Computed values

a cluster of 4 Ag atoms on the clean β-Si₃N₄(0001) surface (adsorbed without reacting with the surface) was studied in rev-vdW-DF2 (remark: the same calculation in r2SCAN+rVV10 missed its lab check; the surface is metastable, as it has a lower form), where its energy of the heaped or upright form less the flat-lying form equals -0.05 eV.

Within r2SCAN+rVV10, the etch step CCl4(g) → CCl3 (on 3 Cu) + Cl (on 3 Cu), where the CCl3 is held only through its Cl, with no bond from its C to the surface (CCl4 breaking its C-Cl bond) on uncovered Cu(111) surface (in-plane supercell area: 0.88 nm2) is found to have a Bader charge on the reacting Cu atom in the transition state of 0.11 e, a Bader charge on the reacting C atom in the transition state of 0.45 e and a Bader charge on the reacting Cl atom in the transition state of -0.31 e.

As on the Ga site in GaAs (gallium arsenide) (charge +1, spin 1/2, about Td symmetry, nucleus: Ga with 4 As at 2.45 to 2.46 Å, 6.18 Å from the atom with the most spin, mean of 12 alike) was studied in PBEsol on HSE06 geometries (remark: the isotropic part lacks core polarization), where its ⁶⁹Ga isotropic hyperfine coupling equals -0.06 MHz and its ⁶⁹Ga anisotropic hyperfine parameter b (A∥ = a + 2b) equals -0.05 MHz.

Within ωB97M-V//ωB97X-D3(BJ), the gas-phase dissociative ionization e⁻ + Ir(Me-amd)(C2H4) → Ir(C2H4) + Me-amd⁺ (rearranged) + 2 e⁻ (Me-amd: N,N'-dimethylacetamidinato) (remark: not checked against measurements) is found to have a thermochemical reaction threshold ΔE(0 K) of 11.77 eV.

the gas-phase reaction Ru(cyclo[CHCHCHCHN])(EtCp) + Si(OH)4 → Ru(cyclo[CHCHCHCHN])(OSi(OH)3) + EtCpH (second reactant: a molecular model of a silanol, in a model with no Si-H; surface modeled: silica; EtCpH: 1-ethylcyclopentadiene) was studied in transition-state theory with Eckart tunneling on ωB97M-V//ωB97X-D3(BJ) (remark: not checked against measurements), where its decadic logarithm of the reaction rate constant in cm³ per molecule per second at 100 °C in the high-pressure limit equals -41.4, its decadic logarithm of the reaction rate constant in cm³ per molecule per second at 200 °C in the high-pressure limit equals -35.8, its decadic logarithm of the reaction rate constant in cm³ per molecule per second at 300 °C in the high-pressure limit equals -32.3 and its decadic logarithm of the reaction rate constant in cm³ per molecule per second at 400 °C in the high-pressure limit equals -29.9.

Within PBEsol ΔSCF on r2SCAN+rVV10 geometries, a surface Ir atom (bonded to H, O and 9 Ir; 1.2 Å below the adsorbate-free surface's top heavy atom; one of 2 alike) beside reacted trisilylamine (split into H4NSi3 (on Ir and O) and 5 × H (on Ir)) on Ir(111) with one fcc-bound O atom per four top-layer Ir atoms (2×2 periodicity) (at a coverage of 0.98/nm²) (remark: its lab check passed, but had no case like this; other products may be lower) is found to have an Ir 4f7/2 BE (vs. EF, one-point calibration to experiment) of 60.70 eV and a ΔBE(Ir 4f7/2) vs. the substrate peak of -0.10 eV.

gaseous TaI (name: tantalum monoiodide) was studied in B2GP-PLYP-D3(BJ)//ωB97X-D3(BJ) (remark: not checked against measurements; includes a large, rough spin-orbit shift; a ground state's spin is unsure; not a one-electron transition, so may not be a spectrum's first strong band; probably a little low, as the bonds to iodine come out too short), where its vertical first electron affinity equals 1.68 eV.

a short-circuited W(111)/wurtzite AlN(0001)/W(111) capacitor (thickness 8 cation planes, bcc-W strained in plane to the ferroelectric, atomically sharp interfaces, monodomain) was studied in RPBE on r2SCAN+rVV10 geometries (remark: not checked against measurements), where its E⊥ in the film (normal to the film plane, negative if opposing P) equals -1.1 MV/cm.

Within rev-vdW-DF2, the breakup of surface-bound COH into surface-bound CO and H fragments on (021)-oriented, Si-terminated C49 TiSi₂ (crystal axes chosen so that a < c < b) is found to have an O–H distance in the transition state, breaking bond of 1.25 Å, an imaginary frequency of the transition state (magnitude, rigid slab) of 1216 cm^-1, a Q_ads^TS (Bader, net) of -1.32 e and a ZPE correction to the forward barrier of -0.17 eV.

Within CCSD(T)//ωB97X-D3(BJ), the gas-phase ion-pair formation e⁻ + SiF3(OEt) → SiF3⁻ + OEt⁺ (rearranged) + e⁻ (remark: not checked against measurements) is found to have a thermochemical reaction threshold ΔE(0 K) of 9.42 eV.

Within HSE06 hybrid DFT, an Al-on-Hf substitution in monoclinic HfO₂ (total spin moment of 1 μB in the 0 charge state and 0 μB in the -1 charge state) (remark: the same atoms are lower as another defect) is found to have a generalized coordinate change ΔQ, charge states 0/-1 of 3.38 amu^½ Å and a largest shift in atomic position between the relaxed 0 and -1 charge states of 0.22 Å.

Within r2SCAN+rVV10, OH adsorbed on hydroxylated anatase TiO2(001), with 4.7 terminal OH per nm² (molecular adsorbate, areal density 0.78 nm⁻²) (remark: not checked against measurements; the real surface's reconstruction is left out) is found to have an energy of adsorption, negative when adsorption is favorable of -0.91 eV.

One CO2 molecule in amorphous SiO₂ network (saddle point at a single cell's diffusion bottleneck, in an Si7O7 ring, centered 2.06 Å from the closest atom of the guest-free glass, closest contact d(C–O) = 2.55 Å) was studied in r2SCAN+rVV10 (remark: a learned potential made the glass), where its 7th highest harmonic frequency from the guest-only partial Hessian equals 160 cm^-1 and its 8th highest harmonic frequency from the guest-only partial Hessian equals 150 cm^-1.

AlN in the flat-layer P6_3/mmc-type hexagonal structure (planarity imposed), 33.3% of cation sites occupied by In (on a wurtzite-phase (0001) template at 0% epitaxial strain, single quasirandom Al₃₂In₁₆N₄₈ supercell) was studied in HSE06 on r2SCAN+rVV10 geometries (remark: not checked against measurements), where its VBM relative to the wurtzite film's VBM (anion-aligned) equals 0.55 eV and its conduction band minimum relative to that of the wurtzite film, aligned at the anions equals 0.33 eV.

the gas-phase dissociative electron attachment e⁻ + SnMe3(NH2) → SnMe3⁻ + NH2 was studied in r2SCAN-D4//ωB97X-D3(BJ) (remark: not checked against measurements), where its thermochemical reaction threshold ΔE(0 K) equals 1.56 eV.

Within HSE06 ΔSCF on r2SCAN+rVV10 geometries, a C atom (in C5HF6O2; bonded to 3 F and C; C-F 1.33 to 1.35 Å, C-C 1.56 Å) of reacted hexafluoroacetylacetone (enol) (split into C5HF6O2 (on Ga and O) and H (on O)) on bare β-Ga2O3(010) (coverage 0.73 per nm²) (remark: not checked against measurements; the surface is metastable, as it has a lower form; other products may be lower) is found to have a C 1s binding energy shift relative to gas-phase Hhfac (C bonded to 3 F and C, at 1.32, 1.34, 1.35 and 1.54 Å from its heavy neighbors) of -1.36 eV.

Re cluster with 2 atoms on W(110) (lowest-energy geometry found, no chemical reaction with the support) was studied in RPBE (remark: the same calculation in r2SCAN+rVV10 missed its lab check), where its energy gain per atom on clustering of isolated adatoms (positive if clustering is favorable) equals -0.09 eV, its energy required to detach a single atom from the cluster onto the bare surface as an isolated adatom equals -0.19 eV, its formation energy per atom with respect to bulk metal equals 0.89 eV and its average binding energy per atom of the supported cluster, free-atom reference (positive = bound) equals 6.16 eV.

Within HSE06-D3(BJ)//r2SCAN+rVV10, the reaction [C4H12NSi]* + Mo(PhEt)2 → [C4H12NSi]Mo(PhEt)* + PhEt (Mo(PhEt)2 = bis(ethylbenzene)molybdenum) at a full inhibitor layer of bis(dimethylamino)dimethylsilane (bound by SiMe2(NMe2)2 + H* → SiC4H12N* + C2H7N; 1.8 per nm²) on amorphous Al₂O₃ surface with an OH density of 7.2 nm⁻² (1.11 nm² periodic slab model) (remark: not checked against measurements; crowded by its periodic images; from a constrained structure, not a true saddle; one patch of a glass that a learned potential made; the slab has a lower form) is found to have an ETS − EIS, with the adsorbed state as initial state (IS) of 2.31 eV.

CF₃CO* on Rh(211) was studied in rev-vdW-DF2 (remark: this method missed its lab check), where its energy of formation from H₂O(g), CH₄(g), HF(g) and H₂(g) equals 3.46 eV.

Within B3LYP-D4/C-PCM with 12 explicit outer waters, aqueous [SiF2(OH)3]⁻ (trigonal bipyramidal, singlet) is found to have an average Si–F bond length of 1.737 Å, an average Si–O distance to the hydroxo ligands of 1.674 Å, a nHB donated to outer-shell waters of 3 and a hydrogen-bond number NHB (donor: outer waters, acceptor: solute) of 6.

A F-on-Se substitution in α-GeSe was studied in DD-RSH-CAM (remark: this method missed its lab check), where its transition level ε(+/-) measured from the VBM equals 0.86 eV and its transition level ε(+/-) measured down from the CBM equals 0.44 eV.

The reaction P-O + H2O → P-OH + H-O of one molecule with one P-O bond in borophosphosilicate glass with three B and two P to 14 Si (modelled as Si28B6P4O75) (at one 1.58 Å bond picked for a low transition state, with the attacked P bonded to 4 O, and the leaving O to 1 P and 1 Si at an angle of 131° to the bond) was studied in r2SCAN+rVV10 (remark: the glass is a bond-switching model; other bonds change too), where its change in zero-point energy on forming the prereaction complex from the gas-phase molecule and the empty glass equals 0.13 eV.

Within r2SCAN+rVV10, Pca2₁ Hf₀.₅Zr₀.₅O₂ with La on 6.25% and P on 6.25% of the cation sites (zero pressure, one Hf₁₄Zr₁₄La₂P₂O₆₄ SQS) (remark: the polar phase is strongly distorted; a more distorted form of the stress-free polar phase is lower; linear only in small fields) is found to have an orientationally averaged static dielectric constant, clamped cell of 38.5, an ε11^S (static, a = long axis) of 22.2, an εb at fixed strain (static) of 33.2 and an ε33^S (static, polar axis c) of 60.2.

one added water molecule (whole or as two hydroxyls) in amorphous Ga-Zn oxide (Ga:Zn = 5:1) (at a site beside a void where it rests at charge 0 as two hydroxyls, with O bonded to Ga at 1.91 Å, Zn at 2.08 Å, and O bonded to Ga at 1.95 Å, Zn at 2.08 Å, Ga at 2.09 Å, Fermi level at the conduction band minimum, against water vapour) was studied in HSE06 (relaxed in HSE06) (remark: a learned potential made the glass; not checked against measurements, and a related check on crystals missed; without dispersion; one site in one model), where its formation energy in charge state 0 equals -0.46 eV.

Within r2SCAN + Boltzmann transport (3- and 4-phonon scattering), ZnTe (zinc telluride) (remark: well above measurements, though those samples conduct poorly) is found to have a κL (300 K, isotopically pure) of 18.8 W/(m·K).

Within rev-vdW-DF2 on r2SCAN+rVV10 geometries, one tantalum atom on free-standing monolayer 1H-WSe₂ with oxygen in place of one selenium of the upper face (remark: not checked against measurements; the highest hop lies on one face, not in the crossing; assumes that the spin changes freely; a lower state that displaces an atom of the sheet isn't counted) is found to have a penetration barrier through the sheet from the most stable site of 2.74 eV.

Within ωB97M-V//ωB97X-D3(BJ), the Cl⁻ + IrCl(NH₂) dissociation channel of isolated IrCl₂(NH₂)⁻ (remark: not checked against measurements; includes a large, rough spin-orbit shift; a ground state's spin is unsure) is found to have a D(0 K) of 1.98 eV.

Within DFT-LDA, a rutile cell of 8 TiO₂ formula units with 1 Ti replaced with Al and 1 H inserted interstitially (lowest-energy configuration found, (110) film under +2% biaxial strain, space group P1) (remark: not checked against measurements) is found to have a strain energy with respect to the stress-free structure of 35.4 meV per formula unit and a mean of the two in-plane principal stresses (tension taken as positive) of 8.5 GPa.

Within r2SCAN meta-GGA, Be/O co-doped Al₀.₆₇Sc₀.₃₃N (2.08% Be on metal sites, 2.08% O on anion sites) constrained to the flat-layered hexagonal geometry (zero pressure, one Al₃₁Sc₁₆BeN₄₇O SQS) (remark: not checked against measurements) is found to have an energy above the wurtzite phase of 92.6 meV per formula unit.

Within PBEsol on HSE06 geometries, a C vacancy (charge -2; 3.8 Å into the 4H-SiC from the interface; nearest its centre are Si at 1.2 Å, Si at 1.8 Å and Si at 1.9 Å) in a stack of SiO2 on 4H-SiC(11-20) (remark: atoms' shifts narrowly missed their lab check; one small model of the interface) is found to have a defect-induced initial-state C 1s binding-energy shift for one atom 3.0 Å from the defect center (2nd highest value among 4 site types at that distance) of -0.65 eV, a defect-induced C 1s XPS binding energy shift in the initial-state approximation for the one atom of the highest-valued of 4 types located 3.0 Å from the center of the defect of -0.58 eV, a defect-induced C 1s XPS binding energy shift in the initial-state approximation for the one atom of the lower-valued of 2 types located 3.1 Å from the center of the defect of -0.99 eV, a defect-induced C 1s XPS binding energy shift in the initial-state approximation for the one atom of the higher-valued of 2 types located 3.1 Å from the center of the defect of -0.73 eV, a defect-induced C 1s XPS binding energy shift in the initial-state approximation for the one atom of the lower-valued of 2 types located 3.2 Å from the center of the defect of -1.12 eV and an initial-state contribution to the defect-induced C 1s binding-energy shift ΔEB, averaged over 3 atoms 3.2 Å from the defect center (algebraically higher of 2 distinct shifts at that distance) of -1.02 eV.

Cu solute at the Ru(0001)∥BLG coincidence-lattice interface (interfacial area of 0.82 nm² per solute, 13:16 surface-cell matching, rotated 13.9°, strains of -1% and -1% applied to the graphene) was studied in r2SCAN+rVV10 (remark: not checked against measurements; an idealized interface, with no sites tried inside the graphene), where its E_seg,FS (solute, bulk Ru substitutional site to Ru fracture surface, negative if bound) equals -1.01 eV.

Within HISS, an O vacancy near the interface of Al2O3 on Al0.25Ga0.75N(0001) (1.1 Å into the amorphous Al2O3 from interface 2, the N face, (000-1), of Al0.25Ga0.75N against Al2O3) (remark: one site in one model; a metastable level in HSE06; a nearby site is lower; a lower state of another sort isn't counted; the defect moves or rebonds away from this site; a lower structure may be missing; the same calculation in HSE06 missed its lab check) is found to have a (+2/+1) charge transition level above the VBM of Al₀.₂₅Ga₀.₇₅N of 2.30 eV.